Calculated properties

* bixbyite In2O3 [Ia-3], C on O's site next to F on O's site, charge 0, spin 1/2, about C1 symmetry, nucleus: In with 5 O at 2.15 to 2.33 Å and 1 C at 2.21 Å, 2.21 Å from the atom with the most spin: DD-PBE0 on HSE06 geometries (remark: this charge is never the stable one) quadrupolar coupling constant CQ of ¹¹⁵In -164 MHz, atomic spin population (Voronoi partitioning) 0.014 electrons